First-principles data

compound & space group & system & functional & lowest optical-branch frequency at the BZ center (negative for an imaginary mode) [1/cm] \\
\hline
Hf3NbN4 & Cmmm, #65 & - & PBEsol & 98.55 \\
CaLa2Se4 & I-42d, #122 & - & PET-MAD-S 1.6 (machine-learned potential) & 68.32 \\
RuTiV2O8 & Cm, #8 & - & MACE-MPA-0 (machine-learned potential) & 113.7 \\
HfRh3 & Pm-3m, #221 & pressurized to 20 GPa & PET-OMat-S (machine-learned potential) & 153.1 \\